crystal  space group  system  theory  atomic volume [Å3/atom]
ZrSiN2O  Cc  -  DFT (PBEsol)  15.5
TaReSSe₃  P3m1  -  PBE+D3(BJ)  19.5
ordered Al₀.₅Ga₁.₅O₃  R3  (0001) in-plane biaxial strain of -1%  GFN1-xTB (tight binding)  10.2
ordered CaTi₀.₅Zr₀.₅O₃  P4/mmm  at 2 gigapascals  DFT (r2SCAN)  12.6